Relaxed structures from a DFT study of Ta on Sn's site next to Zn on Sn's site in SnO2 (P42/mnm)

They can include metastable forms, forms that only their symmetry keeps from distorting, and reference structures, such as a clean host or a free molecule. Many lattices were held, and may come from another functional. Learned potentials proposed many of the starting structures, and made any amorphous part.

A supercell with the defect (80 O, 38 Sn, 1 Ta and 1 Zn atoms, net moment 1 μB), relaxed in HSE06:
120
Lattice="9.5191 -4.7596 -6.4013 -4.7596 -9.5191 6.4013 -9.5191 4.7596 -6.4013" pbc="T T T"
O 0.953 -0.953 -11.37
O 1.457 -3.302 -9.613
O -1.448 -1.441 -9.608
Zn 0.164 -0.165 -9.6
O -3.288 1.463 -9.597
O -3.851 -5.685 -7.996
O -0.918 -3.848 -7.996
O 3.831 -3.842 -8.01
Sn -2.347 -2.365 -8.03
Sn 2.371 -2.378 -7.993
O -3.825 -0.918 -8.002
O -5.67 0.926 -8.008
O 0.952 -0.952 -7.93
O -3.333 -8.089 -6.406
O -1.478 -6.227 -6.382
O 3.301 -6.216 -6.402
Sn -0.004 -4.77 -6.396
Sn 4.754 -4.753 -6.404
Sn -4.763 -4.735 -6.406
O -3.29 -3.287 -6.418
O 1.472 -3.329 -6.382
O 6.175 -3.265 -6.41
O -6.219 -1.461 -6.405
O -1.461 -1.428 -6.408
Sn 0.083 -0.083 -6.356
Sn -4.758 -0.007 -6.41
O -8.035 1.414 -6.408
O -3.291 1.457 -6.42
Ta -4.766 -9.51 -6.299
O -5.718 -8.56 -5.01
O -0.94 -8.602 -4.797
O 3.83 -8.599 -4.808
Sn -2.414 -7.151 -4.774
Sn -7.152 -7.12 -4.811
Sn 2.377 -7.139 -4.801
Sn 7.162 -7.115 -4.777
O -3.853 -5.675 -4.813
O 0.918 -5.685 -4.796
O 5.692 -5.669 -4.812
O -5.681 -3.825 -4.796
O -0.918 -3.824 -4.803
O 3.847 -3.847 -4.788
Sn -7.143 -2.378 -4.802
Sn -2.379 -2.375 -4.808
Sn 2.398 -2.405 -4.787
O -8.606 -0.931 -4.802
O -3.831 -0.921 -4.805
O -5.662 0.912 -4.803
Sn -7.119 2.352 -4.811
O 0.949 -0.948 -4.738
O -1.463 -10.986 -3.212
Sn -0.005 -9.531 -3.205
Sn 4.757 -9.512 -3.204
O -3.335 -8.059 -3.205
O 1.452 -8.067 -3.206
O 6.213 -8.07 -3.204
O -6.217 -6.221 -3.197
O -1.462 -6.203 -3.202
O 3.305 -6.221 -3.202
Sn -4.756 -4.758 -3.202
Sn -0.006 -4.76 -3.199
Sn 4.773 -4.77 -3.198
Sn -9.558 -4.724 -3.209
O -8.075 -3.293 -3.201
O -3.299 -3.298 -3.202
O 1.46 -3.311 -3.186
O -10.985 -1.451 -3.206
O -6.216 -1.456 -3.202
O -1.457 -1.452 -3.193
Sn -9.52 0.006 -3.204
Sn -4.751 -0.004 -3.199
O -3.281 1.445 -3.203
Sn 2.385 -11.897 -1.598
O 0.922 -10.445 -1.612
O -5.706 -8.574 -1.561
O -0.925 -8.61 -1.601
O 3.834 -8.589 -1.608
Sn -2.401 -7.168 -1.629
Sn -7.215 -7.055 -1.608
Sn 2.371 -7.142 -1.605
O -3.842 -5.674 -1.6
O 0.912 -5.692 -1.604
O -8.627 -5.63 -1.607
O -10.467 -3.824 -1.592
O -5.686 -3.833 -1.604
O -0.916 -3.825 -1.595
Sn -11.906 -2.361 -1.596
Sn -7.144 -2.374 -1.602
Sn -2.378 -2.382 -1.598
Sn 2.373 -2.379 -1.592
O -8.606 -0.928 -1.602
O -3.826 -0.917 -1.594
O 0.904 -0.903 -1.544
O -1.437 -10.997 0.02
O 3.27 -10.926 -0.008
Sn 0.001 -9.528 -0.006
O -3.34 -8.051 -0.008
O 1.454 -8.065 0
O -10.944 -6.242 -0.006
O -6.215 -6.215 -0.018
O -1.476 -6.227 -0.018
Sn -0.007 -4.775 -0.004
Sn -9.537 -4.742 0.012
Sn -4.751 -4.743 -0.004
O -8.07 -3.296 0
O -3.288 -3.282 0.012
O -1.423 -1.429 -0.007
O 0.913 -10.423 1.617
O -5.659 -8.618 1.601
O -0.947 -8.59 1.584
Sn -7.119 -7.153 1.593
Sn -2.395 -7.127 1.591
O -8.588 -5.687 1.593
O -3.848 -5.68 1.594
O -0.918 -3.836 1.589
O -1.459 -10.973 3.215
Sn -4.761 -9.515 3.233
O -3.308 -8.055 3.208
O -6.202 -6.231 3.197
O -5.665 -8.61 4.859
